DFT results

compound  case  functional  remark  mean atomic volume [Å3/atom]
double perovskite Ba2HoSbO6  (001) in-plane biaxial strain of -4.5%  r2SCAN  not the ground state  14.1